r²SCAN gives monoclinic silver indium tungstate (space group P2/c) a ρ_calc of 7.89 g/cc, an energy relative to competing phases of -23 meV/atom and a cohesion energy of 5.62 eV per atom.
r²SCAN predicts that Mg6Cu16Si7-type Ge7Nb6Ni16 has a ρ_calc of 9.09 g/cc, an energy relative to competing phases of 3 meV/atom, a cohesion energy of 5.22 eV per atom and a total DOS at the Fermi energy of 0.64 per eV per atom.
r²SCAN gives Ti7GeO16 (space group Pc) a ρ_calc of 4.55 g/cc, an energy relative to competing phases of 16 meV/atom and a cohesion energy of 6.54 eV per atom.
r²SCAN predicts that hexagonal MoRu3 (space group P63/mmc) has a ρ_calc of 11.86 g/cc, an energy relative to competing phases of -20 meV/atom, a cohesion energy of 6.18 eV per atom and a total DOS at the Fermi energy of 0.98 per eV per atom.
r²SCAN predicts that tetragonal In2S2Se (space group I41md) has a ρ_calc of 3.96 g/cc, an energy relative to competing phases of 42 meV/atom and a cohesion energy of 3.35 eV per atom.
r2SCAN+rVV10 gives monoclinic As3Bi4S (space group Pm) a ρ_calc of 8.40 g/cc, an energy relative to competing phases of 72 meV/atom, a cohesion energy of 2.85 eV per atom and a total DOS at the Fermi energy of 0.43 per eV per atom.
r²SCAN predicts that Nb3Pd (space group Cmmm) has a ρ_calc of 9.35 g/cc, an energy relative to competing phases of 16 meV/atom, a cohesion energy of 6.02 eV per atom and a total DOS at the Fermi energy of 0.80 per eV per atom.
r²SCAN predicts that orthorhombic N4Nb2Sm (space group Pnma) has a ρ_calc of 7.72 g/cc, an energy relative to competing phases of 65 meV/atom and a total DOS at the Fermi energy of 0.35 per eV per atom.
r²SCAN gives orthorhombic Sr2Zn3 (space group Immm) a ρ_calc of 4.28 g/cc, an energy relative to competing phases of -12 meV/atom, a cohesion energy of 1.84 eV per atom and a total DOS at the Fermi energy of 0.79 per eV per atom.
r²SCAN predicts that tetragonal beryllium diphosphide (space group I41/amd) has a ρ_calc of 2.51 g/cc, an energy relative to competing phases of 63 meV/atom and a cohesion energy of 3.86 eV per atom. In the lab, BeP2 (phase not stated) shows a density of 2.49 g/cm³.
r2SCAN+U predicts that monoclinic nickel arsenate (space group P21/c) has a ρ_calc of 5.08 g/cc and an energy relative to competing phases of 19 meV/atom. Experimentally, Ni3(AsO4)2 (xanthiosite, P21/c) has a density of 5.388 g/cm³ (calculated from X-ray cell).
r2SCAN+rVV10 gives monoclinic CoPb23Sn8Te32 (space group Cm) a ρ_calc of 7.63 g/cc, an energy relative to competing phases of 25 meV/atom, a cohesion energy of 3.28 eV per atom and a total DOS at the Fermi energy of 0.00 per eV per atom.
r²SCAN predicts that tetragonal FeZr2 (space group I4/mcm) has a ρ_calc of 6.94 g/cc, an energy relative to competing phases of 112 meV/atom, a cohesion energy of 5.34 eV per atom and a total DOS at the Fermi energy of 1.25 per eV per atom.
r2SCAN+rVV10 gives monoclinic In36RuSe18Te17 (space group Cm) a ρ_calc of 5.68 g/cc, an energy relative to competing phases of 65 meV/atom, a cohesion energy of 3.16 eV per atom and a total DOS at the Fermi energy of 0.00 per eV per atom.
r²SCAN gives tetragonal Ga8NiZr2 (space group P4/mmm) a ρ_calc of 7.34 g/cc, an energy relative to competing phases of 34 meV/atom, a cohesion energy of 3.97 eV per atom and a total DOS at the Fermi energy of 0.30 per eV per atom.
r2SCAN+rVV10 predicts that KIn2Sb2 (space group C2/m) has a ρ_calc of 5.04 g/cc, a cohesion energy of 2.70 eV per atom and a total DOS at the Fermi energy of 0.17 per eV per atom.